Ba2SrMoO6 [Fm-3m]; TASK; electron effective mass m* 0.99 mₑ